Relaxed structures from a DFT study of these cases:
- an O vacancy with 2 N in place of 2 O beside it near the interface of monoclinic HfO2(001) on amorphous SiO2
- an O vacancy near the interface of monoclinic HfO2(001) on amorphous SiO2

They can include metastable forms and reference structures, such as a clean host or a free molecule. Learned potentials proposed many of the starting structures, and made any amorphous part.

A periodic cell (Hf50N2O175Si39, charge +3, net moment 1 μB), relaxed in r2SCAN:
266
Lattice="11.4649 0 0 0.1224 11.5557 0 0 0 26.6217" pbc="T T T"
O 0.554 4.054 0.081
O 2.872 8.611 0.119
O 3.444 11.285 0.085
O 10.528 1.819 0.154
O 1.162 6.723 0.216
O 7.968 8.802 0.166
O 6.231 4.124 0.315
O 2.808 2.25 0.523
O 9.679 5.278 0.544
O 0.583 9.316 0.489
O 7.404 0.3 0.718
O 5.452 6.993 0.82
Hf 5.505 11.363 0.824
Hf 3.535 6.745 0.988
Hf 10.02 8.963 1.012
Hf 0.836 2.215 1.232
Hf 7.831 4.444 1.263
Hf 4.784 3.174 1.357
Hf 9.257 0.751 1.479
Hf 0.17 5.551 1.589
Hf 2.392 10.056 1.562
Hf 6.866 7.922 1.706
O 1.217 0.284 1.813
O 8.344 2.61 1.829
O 3.66 4.845 1.769
O 5.932 9.678 1.942
O 10.681 7.326 2.043
O 5.558 1.407 2.354
O 7.797 6.12 2.49
O 10.201 10.647 2.473
O 0.964 3.734 2.571
O 3.332 8.359 2.605
O 3.964 10.972 2.688
O 10.838 1.702 2.765
O 6.36 3.975 2.845
O 1.758 6.246 2.81
O 8.665 8.633 2.778
O 3.623 2.803 3.242
O 10.369 5.069 3.248
O 8.188 0.503 3.313
O 1.286 9.699 3.3
O 5.952 7.545 3.551
Hf 7.205 2.256 3.714
Hf 2.691 4.575 3.695
Hf 9.556 6.932 3.745
Hf 0.386 11.518 3.701
Hf 4.9 9.306 3.758
Hf 4.03 1.016 4.047
Hf 10.922 3.32 4.177
Hf 6.383 5.642 4.192
Hf 1.834 7.892 4.152
Hf 8.732 10.258 4.155
O 2.009 0.724 4.44
O 4.384 5.355 4.495
O 6.723 9.995 4.505
O 8.92 2.969 4.557
O 11.291 7.51 4.611
O 5.922 1.27 5.06
O 1.376 3.59 5.115
O 8.284 5.884 5.144
O 10.616 10.507 5.134
O 3.712 8.198 5.192
O 4.419 10.682 5.344
O 11.209 1.419 5.365
O 6.667 3.732 5.411
O 2.122 6.044 5.418
O 9.022 8.352 5.428
O 3.661 2.002 5.93
O 1.43 8.96 5.939
O 10.564 4.361 5.974
O 8.348 11.289 6.002
O 6.028 6.542 6.097
Hf 1.657 1.695 6.296
Hf 6.343 10.929 6.315
Hf 8.549 4.02 6.37
Hf 3.998 6.326 6.382
Hf 10.928 8.596 6.379
Hf 5.384 2.707 6.735
Hf 9.985 0.376 6.789
Hf 0.842 5.045 6.776
Hf 7.768 7.313 6.808
Hf 3.178 9.611 6.765
O 4.421 4.479 7.138
O 6.792 9.098 7.133
O 2.232 11.418 7.112
O 9.111 2.234 7.267
O 11.404 6.838 7.281
O 6.317 1.016 7.711
O 1.705 3.331 7.718
O 8.649 5.625 7.782
O 4.088 7.927 7.805
O 10.966 10.223 7.768
O 0.177 1.254 7.946
O 7.086 3.589 8.006
O 2.514 5.889 8.039
O 4.855 10.496 7.952
O 9.429 8.165 8.11
O 2.053 9.238 8.526
O 4.343 2.374 8.585
O 11.201 4.694 8.633
O 8.965 0.056 8.673
O 6.774 7.036 8.724
Hf 7.939 1.823 8.936
Hf 1.168 11.047 8.908
Hf 3.407 4.184 8.967
Hf 5.779 8.796 8.967
Hf 10.327 6.506 9.1
Hf 4.764 0.538 9.324
Hf 0.256 2.886 9.319
Hf 7.195 5.189 9.417
Hf 2.611 7.507 9.455
Hf 9.488 9.741 9.487
O 2.793 0.11 9.774
O 5.191 4.878 9.818
O 7.491 9.582 9.775
O 0.602 7.132 10.001
O 9.703 2.141 10.179
O 6.638 0.82 10.313
O 2.07 3.156 10.278
O 0.599 1.057 10.402
O 9.059 5.377 10.384
O 4.542 7.692 10.414
O 7.435 3.281 10.538
O 11.356 10.184 10.486
O 2.923 5.549 10.61
O 5.217 10.185 10.552
O 9.79 7.986 10.835
O 4.332 1.514 11.13
O 2.28 8.803 11.1
O 11.26 3.816 11.231
O 9.078 10.829 11.368
Hf 10.396 0.597 11.479
Hf 2.341 1.176 11.521
O 6.819 6.071 11.529
Hf 4.812 5.861 11.605
Hf 9.211 3.727 11.673
Hf 7.09 10.492 11.67
Hf 6.145 2.222 11.822
Hf 0.307 8.288 11.76
Hf 1.552 4.556 11.977
Hf 4.034 9.289 11.958
O 5.009 3.887 12.395
O 1.561 6.757 12.432
Hf 8.434 7.079 12.446
O 7.377 8.734 12.391
N 2.835 10.894 12.483
O 2.534 2.84 12.819
O 0.412 0.542 12.851
O 7.246 0.732 12.916
O 9.609 1.864 12.924
O 4.067 7.525 13.034
O 7.552 3.171 13.102
O 9.397 5.073 13.111
O 5.394 10.626 13.087
O 10.593 7.193 13.227
O 3.284 5.214 13.28
Si 3.96 3.268 13.531
O 4.879 1.768 13.575
O 0.486 4.801 13.61
Si 2.726 6.72 13.567
N 1.082 9.51 13.637
Si 8.189 1.817 13.752
Si 10.663 5.678 13.983
Si 0.486 11.084 14.119
Si 4.987 0.222 14.218
O 8.069 6.964 14.38
O 10.418 10.82 14.652
O 3.667 11.471 14.803
O 2.119 7.245 14.953
O 3.859 3.522 15.074
Si 1.409 8.702 15.17
O 1.119 0.178 15.4
O 6.01 0.263 15.442
O 8.098 1.717 15.353
O 10.502 5.491 15.57
O 8.778 9.087 15.735
O 11.408 8.67 15.847
Si 8.102 7.606 15.857
Si 10.203 9.782 15.929
Si 2.636 11.152 15.995
O 2.446 9.546 16.093
Si 6.786 1.388 16.321
O 6.613 7.75 16.427
O 5.909 2.739 16.515
Si 4.508 3.57 16.546
O 4.683 5.139 16.85
O 8.895 6.777 17.013
Si 10.217 5.862 17.134
O 3.026 0.262 17.343
O 10.311 10.529 17.343
O 3.393 2.904 17.488
O 11.479 6.695 17.707
O 4.421 7.714 17.665
O 7.117 0.746 17.752
Si 5.939 8.299 17.785
O 6.208 9.886 17.814
Si 4.073 6.151 17.97
O 2.491 5.963 18.079
O 10.02 4.629 18.201
Si 2.928 1.587 18.286
O 1.397 1.705 18.736
Si 6.994 10.989 18.712
Si 1.134 6.381 18.833
Si 10.076 10.579 18.953
O 6.523 7.72 19.194
O 8.471 10.541 19.217
O 4.823 5.712 19.332
O 10.662 0.358 19.501
O 3.97 1.441 19.483
Si 10.664 4.362 19.705
O 1.389 7.682 19.739
O 10.8 9.336 19.708
O 0.606 5.162 19.751
Si 0.304 1.458 19.907
O 6.003 11.247 19.964
O 10.939 2.822 20.065
Si 6.037 6.462 20.087
O 7.287 5.482 20.32
Si 0.709 8.931 20.477
O 1.796 10.142 20.468
Si 4.805 0.695 20.637
O 9.719 4.9 20.903
O 1.135 1 21.247
O 5.748 1.762 21.388
Si 8.255 5.027 21.532
O 5.428 6.851 21.55
Si 2.174 11.247 21.606
O 3.779 11.554 21.579
O 5.164 4.205 22.009
O 0.409 8.575 22.043
O 7.69 3.594 22.11
Si 6.191 2.989 22.314
Si 5.006 5.703 22.607
O 8.244 6.185 22.703
O 1.707 10.61 23.054
O 3.524 5.822 23.179
Si 0.731 9.342 23.426
O 6.032 2.402 23.837
O 5.976 5.798 23.909
Si 7.367 6.574 24.02
O 10.814 9.815 24.119
O 7.058 8.134 24.34
O 10.084 0.698 24.401
O 11.203 2.976 24.448
O 1.747 4.574 24.406
O 8.275 10.366 24.543
O 3.534 1.393 24.582
Si 3.242 5.114 24.608
O 1.353 8.368 24.575
O 10.758 5.505 24.78
Si 4.83 2.373 24.887
Si 9.781 10.766 24.869
O 4.184 3.843 25.009
Si 0.348 4.333 25.082
Si 11.088 1.604 25.23
O 8.164 6.007 25.33
Si 7.285 9.371 25.357
O 1.125 1.05 25.687
O 3.445 6.153 25.779
Si 9.706 6.194 25.784
O 6.016 10.236 25.863
Si 2.761 1.067 25.96
O 10.153 7.705 26.045
Si 1.379 8.195 26.173
O 5.234 1.774 26.375
O 9.855 10.801 26.525

A periodic cell (Hf50N2O175Si39, charge +4), relaxed in r2SCAN:
266
Lattice="11.4649 0 0 0.1224 11.5557 0 0 0 26.6217" pbc="T T T"
O 10.517 1.81 0.128
O 0.551 4.05 0.063
O 2.922 8.604 0.098
O 7.975 8.815 0.116
O 3.467 11.294 0.095
O 1.199 6.713 0.212
O 6.202 4.115 0.306
O 2.83 2.267 0.523
O 9.681 5.289 0.526
O 0.636 9.294 0.507
Hf 5.718 11.373 0.649
O 7.488 0.232 0.657
O 5.506 6.971 0.787
Hf 3.59 6.75 0.946
Hf 10.045 8.992 0.96
Hf 0.825 2.213 1.208
Hf 7.812 4.47 1.228
Hf 4.763 3.156 1.349
Hf 9.171 0.754 1.403
Hf 2.448 10.074 1.53
Hf 0.172 5.56 1.558
Hf 6.878 7.973 1.661
O 1.236 0.291 1.805
O 8.359 2.669 1.845
O 3.663 4.864 1.775
O 5.898 9.704 1.905
O 10.689 7.337 2.027
O 5.529 1.448 2.39
O 7.808 6.15 2.469
O 10.189 10.672 2.45
O 0.963 3.758 2.551
O 3.343 8.348 2.588
O 8.665 8.66 2.744
O 10.873 1.729 2.766
O 6.354 4.017 2.829
O 1.729 6.261 2.821
O 3.901 10.953 2.787
O 3.568 2.811 3.238
O 10.366 5.082 3.241
O 8.193 0.531 3.318
O 1.284 9.703 3.279
O 5.955 7.566 3.52
Hf 0.386 11.523 3.645
Hf 7.192 2.27 3.655
Hf 2.68 4.591 3.658
Hf 9.555 6.946 3.688
Hf 4.894 9.328 3.723
Hf 4.034 1.028 4.008
Hf 10.918 3.329 4.133
Hf 6.38 5.671 4.137
Hf 1.829 7.914 4.103
Hf 8.742 10.283 4.101
O 1.998 0.725 4.464
O 4.379 5.374 4.484
O 6.728 10.023 4.479
O 8.918 2.978 4.558
O 11.288 7.53 4.601
O 5.921 1.279 5.068
O 1.363 3.593 5.12
O 8.274 5.893 5.124
O 10.616 10.51 5.124
O 3.702 8.21 5.177
O 11.199 1.428 5.377
O 6.65 3.746 5.389
O 2.112 6.05 5.417
O 9.012 8.364 5.395
O 4.426 10.685 5.362
O 3.659 2.027 5.926
O 1.432 8.989 5.937
O 10.559 4.381 5.968
O 8.36 11.308 6
O 6.022 6.569 6.073
Hf 1.662 1.706 6.255
Hf 8.549 4.031 6.308
Hf 3.998 6.344 6.325
Hf 10.927 8.616 6.322
Hf 6.353 10.96 6.259
Hf 5.386 2.723 6.687
Hf 0.836 5.048 6.733
Hf 7.768 7.326 6.741
Hf 3.183 9.628 6.725
Hf 9.993 0.39 6.752
O 4.412 4.495 7.134
O 6.796 9.116 7.105
O 2.263 11.448 7.168
O 9.128 2.256 7.277
O 11.393 6.842 7.26
O 6.322 1.043 7.708
O 1.713 3.353 7.741
O 8.653 5.654 7.757
O 4.08 7.95 7.789
O 10.979 10.243 7.771
O 4.865 10.522 7.939
O 0.181 1.264 7.971
O 7.081 3.614 7.973
O 2.507 5.922 8.033
O 9.418 8.187 8.069
O 2.052 9.244 8.538
O 4.337 2.379 8.589
O 11.207 4.691 8.643
O 8.966 0.073 8.681
O 6.76 7.048 8.697
Hf 7.929 1.844 8.884
Hf 3.409 4.189 8.919
Hf 5.791 8.814 8.886
Hf 1.18 11.052 8.894
Hf 10.298 6.499 9.016
Hf 4.784 0.548 9.281
Hf 0.271 2.88 9.296
Hf 7.195 5.199 9.351
Hf 2.591 7.503 9.385
Hf 9.471 9.753 9.418
O 5.185 4.915 9.793
O 7.486 9.59 9.759
O 2.829 0.036 9.875
O 0.573 7.197 9.956
O 9.682 2.117 10.221
O 6.632 0.84 10.298
O 2.104 3.07 10.305
O 9.054 5.348 10.329
O 0.605 1.04 10.444
O 4.496 7.757 10.397
O 7.426 3.31 10.502
O 5.235 10.205 10.51
O 11.308 10.184 10.492
O 2.897 5.537 10.581
O 9.734 7.979 10.805
O 4.352 1.512 11.139
O 11.282 3.799 11.235
O 2.239 8.933 11.15
Hf 10.353 0.572 11.421
O 9.045 10.814 11.35
Hf 2.392 1.252 11.46
O 6.815 6.121 11.507
Hf 9.226 3.77 11.62
Hf 4.818 5.873 11.561
Hf 7.064 10.516 11.614
Hf 0.209 8.295 11.65
Hf 6.172 2.257 11.791
Hf 4.011 9.279 11.813
Hf 1.563 4.576 11.972
O 5.039 3.946 12.38
O 1.548 6.829 12.357
Hf 8.367 7.135 12.439
O 7.271 8.79 12.429
O 2.571 2.889 12.823
N 1.774 11.057 12.808
O 7.193 0.694 12.89
O 4.093 7.596 12.943
O 0.459 0.577 12.988
O 9.669 1.675 13.004
O 7.668 3.112 13.037
O 9.418 5.149 13.034
O 4.982 10.745 13.052
O 3.287 5.305 13.239
O 10.583 7.296 13.221
Si 3.998 3.327 13.53
Si 2.732 6.815 13.462
N 1.092 9.945 13.54
O 4.949 1.881 13.566
O 0.498 4.9 13.582
Si 8.197 1.728 13.732
Si 10.657 5.76 13.941
Si 4.837 0.345 14.218
O 8.003 6.934 14.352
Si 0.285 11.309 14.418
O 2.172 7.502 14.797
O 10.25 10.954 14.831
O 3.383 0.456 14.871
O 3.857 3.638 15.056
Si 1.566 8.967 15.077
O 8.022 1.666 15.322
O 5.916 0.219 15.391
O 10.475 5.546 15.515
O 0.985 0.314 15.664
O 0.097 8.911 15.708
O 8.871 8.938 15.731
Si 8.053 7.526 15.852
O 2.643 9.786 15.933
Si 10.185 9.765 16.02
Si 2.635 11.408 16.073
Si 6.705 1.346 16.286
O 6.576 7.783 16.388
O 5.837 2.702 16.48
Si 4.481 3.605 16.545
O 4.697 5.159 16.884
O 8.773 6.633 16.997
Si 10.168 5.827 17.099
O 3.037 0.325 17.482
O 3.334 2.953 17.459
O 10.279 10.412 17.458
O 4.383 7.742 17.626
O 7.073 0.722 17.707
O 11.379 6.749 17.653
Si 5.908 8.302 17.768
O 6.209 9.879 17.808
O 2.424 6.023 17.961
Si 4.018 6.186 17.959
O 10.05 4.567 18.128
Si 2.91 1.697 18.373
Si 6.942 11.004 18.718
O 1.368 1.776 18.78
Si 1.076 6.432 18.753
Si 10.023 10.588 19.066
O 6.487 7.69 19.157
O 8.413 10.597 19.278
O 4.703 5.768 19.355
O 10.634 0.394 19.495
O 3.956 1.625 19.566
O 1.343 7.747 19.626
Si 10.656 4.376 19.666
O 0.586 5.202 19.675
Si 0.272 1.488 19.946
O 10.729 9.368 19.856
O 5.895 11.286 19.906
O 10.915 2.855 20.102
Si 5.983 6.454 20.077
O 7.217 5.445 20.271
Si 0.703 8.936 20.493
O 1.764 10.169 20.458
Si 4.771 0.755 20.658
O 9.681 4.966 20.802
O 1.093 1.01 21.273
O 5.78 1.742 21.419
Si 8.228 5.029 21.471
O 5.426 6.857 21.55
O 3.617 0.036 21.564
Si 2.143 11.257 21.616
O 5.193 4.206 22.003
O 0.512 8.489 22.041
O 7.718 3.583 22.063
Si 6.222 2.993 22.317
Si 5.015 5.703 22.607
O 8.23 6.175 22.641
O 1.698 10.596 23.05
O 3.524 5.808 23.155
Si 0.749 9.302 23.418
O 6.07 2.419 23.842
O 5.985 5.812 23.903
Si 7.39 6.57 23.979
O 10.788 9.749 24.018
O 10.157 0.659 24.345
O 7.139 8.137 24.26
O 11.201 2.966 24.431
O 1.752 4.559 24.39
O 8.294 10.403 24.528
O 3.556 1.388 24.581
Si 3.243 5.102 24.585
O 1.374 8.362 24.584
O 10.774 5.505 24.76
Si 9.825 10.736 24.825
Si 4.848 2.377 24.871
O 4.193 3.84 24.979
Si 0.349 4.32 25.062
Si 11.101 1.59 25.213
O 8.184 5.994 25.286
Si 7.3 9.375 25.288
O 1.148 1.08 25.703
O 5.964 10.151 25.734
O 3.464 6.143 25.751
Si 9.718 6.194 25.758
Si 2.789 1.068 25.969
O 10.172 7.701 26.028
Si 1.421 8.188 26.178
O 5.264 1.775 26.354
O 9.992 10.752 26.459

A periodic cell (Hf50N2O175Si39, charge +4), relaxed in r2SCAN:
266
Lattice="11.4649 0 0 0.1224 11.5557 0 0 0 26.6217" pbc="T T T"
O 0.565 4.045 0.039
O 10.513 1.807 0.105
O 2.918 8.599 0.079
O 7.975 8.811 0.113
O 3.468 11.283 0.089
O 1.202 6.707 0.181
O 6.181 4.11 0.305
O 2.82 2.257 0.51
O 9.686 5.264 0.531
O 0.629 9.284 0.485
O 7.48 0.227 0.633
Hf 5.711 11.361 0.652
O 5.497 6.971 0.756
Hf 3.584 6.743 0.923
Hf 10.039 8.981 0.951
Hf 0.816 2.2 1.194
Hf 7.799 4.456 1.219
Hf 9.162 0.746 1.387
Hf 4.749 3.143 1.354
Hf 0.171 5.549 1.547
Hf 2.439 10.06 1.524
Hf 6.869 7.957 1.654
O 1.232 0.28 1.795
O 8.345 2.655 1.834
O 3.653 4.862 1.764
O 5.895 9.692 1.902
O 10.685 7.326 2.013
O 5.514 1.427 2.385
O 10.175 10.659 2.427
O 0.95 3.745 2.532
O 7.794 6.132 2.456
O 3.332 8.328 2.573
O 10.857 1.713 2.74
O 8.656 8.64 2.731
O 6.343 3.995 2.829
O 1.714 6.246 2.814
O 3.89 10.932 2.782
O 3.548 2.793 3.221
O 10.356 5.069 3.223
O 8.174 0.512 3.294
O 1.269 9.686 3.262
O 5.932 7.539 3.5
Hf 0.369 11.509 3.632
Hf 7.176 2.248 3.656
Hf 2.663 4.576 3.652
Hf 9.545 6.928 3.678
Hf 4.883 9.309 3.721
Hf 4.015 1.012 4.008
Hf 10.896 3.311 4.117
Hf 6.367 5.651 4.136
Hf 1.817 7.901 4.098
Hf 8.72 10.268 4.089
O 1.983 0.696 4.461
O 4.368 5.333 4.491
O 6.71 9.994 4.478
O 8.898 2.954 4.553
O 11.278 7.513 4.587
O 5.901 1.257 5.064
O 1.34 3.576 5.1
O 8.258 5.872 5.113
O 10.594 10.493 5.101
O 3.693 8.186 5.175
O 11.179 1.412 5.338
O 6.635 3.72 5.403
O 2.102 6.028 5.411
O 8.996 8.34 5.379
O 4.412 10.665 5.357
O 3.638 2.028 5.907
O 10.534 4.364 5.941
O 1.419 8.98 5.924
O 8.334 11.3 5.969
O 6.006 6.556 6.061
Hf 1.638 1.693 6.247
Hf 8.528 4.001 6.316
Hf 3.988 6.308 6.325
Hf 10.909 8.598 6.311
Hf 6.333 10.944 6.264
Hf 9.97 0.38 6.728
Hf 5.365 2.688 6.703
Hf 0.806 5.029 6.718
Hf 7.757 7.302 6.732
Hf 3.177 9.601 6.726
O 6.787 9.093 7.102
O 4.424 4.481 7.171
O 11.366 6.823 7.244
O 2.285 11.436 7.178
O 9.113 2.244 7.287
O 6.289 1.02 7.714
O 1.674 3.344 7.722
O 10.964 10.234 7.741
O 8.623 5.631 7.751
O 4.078 7.911 7.798
O 0.165 1.248 7.898
O 4.843 10.489 7.935
O 7.066 3.579 8.005
O 2.495 5.887 8.028
O 9.401 8.179 8.042
O 2.034 9.195 8.525
O 8.921 0.041 8.625
O 4.26 2.327 8.571
O 11.129 4.662 8.589
O 6.734 6.997 8.707
Hf 7.922 1.803 8.916
Hf 3.372 4.151 8.924
Hf 5.801 8.786 8.881
Hf 1.168 11.023 8.863
Hf 10.227 6.46 8.983
Hf 4.722 0.509 9.312
Hf 0.163 2.866 9.262
Hf 7.143 5.15 9.387
Hf 2.604 7.457 9.369
Hf 9.475 9.765 9.399
O 7.501 9.563 9.743
O 5.149 4.809 9.878
O 0.587 7.049 9.916
O 2.901 11.511 9.969
O 9.682 2.087 10.218
O 6.583 0.792 10.303
O 0.544 1.015 10.308
O 2.008 3.095 10.279
O 8.996 5.3 10.344
O 4.499 7.684 10.431
O 11.327 10.095 10.44
O 7.384 3.237 10.544
O 5.241 10.148 10.465
O 2.884 5.52 10.605
O 9.705 7.894 10.726
O 4.292 1.527 11.136
O 2.233 8.893 11.136
O 11.238 3.818 11.223
Hf 2.248 1.351 11.415
O 9.09 10.812 11.362
Hf 0.172 8.155 11.525
Hf 10.506 0.508 11.556
Hf 9.185 3.681 11.644
Hf 4.769 5.785 11.637
O 6.759 6.056 11.565
Hf 7.093 10.482 11.596
Hf 6.112 2.191 11.816
Hf 4.032 9.202 11.771
Hf 1.508 4.6 11.992
O 1.528 6.798 12.436
Hf 8.366 7.081 12.408
O 7.286 8.728 12.37
O 5.002 3.855 12.507
N 0.767 0.59 12.839
O 2.507 2.933 12.806
O 7.17 0.669 12.901
O 5.16 10.64 12.943
O 9.618 1.739 12.969
O 7.566 3.091 13.089
O 9.335 5.075 13.08
O 10.541 7.2 13.121
O 4.024 7.641 13.054
O 0.818 9.345 13.16
O 3.273 5.321 13.305
O 4.717 1.671 13.61
Si 3.923 3.189 13.577
O 0.436 4.846 13.609
Si 2.694 6.813 13.566
Si 8.166 1.718 13.729
Si 10.59 5.707 13.936
Si 4.842 0.114 14.197
N 1.19 9.847 14.209
Si 0.474 0.075 14.385
O 8.175 7.074 14.373
O 10.556 11.141 14.815
O 3.547 11.163 14.8
O 2.16 7.404 14.997
O 3.721 3.483 15.104
O 8.023 1.586 15.323
O 5.88 0.176 15.409
O 10.454 5.567 15.53
Si 1.514 8.721 15.646
O 8.821 9.311 15.606
O 1.259 0.475 15.74
Si 8.22 7.784 15.814
O 11.395 8.838 15.859
Si 10.203 10.012 15.983
Si 2.74 11.247 16.216
Si 6.69 1.312 16.271
O 5.839 2.687 16.41
O 6.741 7.819 16.41
Si 4.49 3.593 16.521
O 2.379 9.68 16.583
O 4.738 5.168 16.725
O 9.124 7.103 16.988
Si 10.327 6.028 17.087
O 3.413 0.433 17.36
O 10.303 10.645 17.43
O 0.252 6.766 17.516
O 3.432 3.05 17.599
O 4.545 7.709 17.635
O 7.045 0.744 17.722
Si 6.059 8.293 17.794
O 6.286 9.877 17.845
Si 4.209 6.14 17.924
O 2.627 6.001 18.094
O 10.09 4.858 18.2
Si 3.069 1.688 18.376
O 1.51 1.556 18.71
Si 6.986 11.026 18.746
Si 1.263 6.5 18.775
Si 10.079 10.692 19.055
O 5.006 5.633 19.224
O 6.651 7.673 19.173
O 8.474 10.663 19.291
O 10.672 0.475 19.577
O 4.049 1.619 19.621
O 1.481 7.875 19.566
Si 10.759 4.498 19.681
O 0.65 5.38 19.745
O 10.826 9.432 19.747
Si 0.394 1.523 19.901
O 11.146 2.957 19.888
O 5.943 11.253 19.949
Si 6.161 6.403 20.056
O 7.412 5.44 20.318
Si 0.783 9.029 20.444
O 1.82 10.28 20.448
Si 4.852 0.743 20.714
O 9.822 4.88 20.932
O 1.187 1.117 21.274
O 5.901 1.702 21.457
O 5.475 6.793 21.477
O 3.68 0.065 21.629
Si 8.353 5 21.56
Si 2.194 11.336 21.64
O 5.257 4.163 21.97
O 0.557 8.559 21.981
O 7.791 3.573 22.144
Si 6.291 2.973 22.352
Si 5.056 5.663 22.559
O 8.318 6.162 22.711
O 1.698 10.653 23.047
O 3.562 5.778 23.098
Si 0.76 9.339 23.388
O 6.087 2.422 23.875
O 6.013 5.787 23.862
Si 7.406 6.555 24.005
O 10.785 9.756 23.975
O 10.15 0.658 24.329
O 7.135 8.12 24.268
O 11.243 2.948 24.405
O 1.735 4.62 24.351
Si 3.246 5.111 24.543
O 8.291 10.386 24.51
O 3.557 1.379 24.576
O 1.375 8.386 24.553
O 10.735 5.469 24.749
Si 9.822 10.73 24.803
Si 4.842 2.375 24.877
O 4.171 3.834 24.948
Si 0.352 4.318 25.043
Si 11.107 1.578 25.196
O 8.155 5.978 25.339
Si 7.298 9.368 25.288
O 1.146 1.053 25.692
O 3.474 6.157 25.707
O 5.96 10.143 25.728
Si 9.708 6.17 25.768
Si 2.787 1.054 25.963
O 10.165 7.68 26.015
Si 1.419 8.188 26.15
O 5.25 1.773 26.359
O 9.991 10.739 26.435
